Computed values

With r2SCAN+rVV10, we obtain for the H2O + clean bixbyite Y2O3(111) system (adsorbed as the whole molecule, 0.52 per square nanometre) (remark: at best metastable, as a reacted form is lower in r2SCAN+rVV10) a shortest adsorbate–surface O–Y distance of 2.46 angstrom, a shortest adsorbate–surface H–Y distance of 2.40 angstrom, a d_min(H···O) of O-H···O hydrogen bonds, adsorbate H to acceptor of 1.59 angstrom and a largest change in O-H bond length on adsorption of 0.065 angstrom.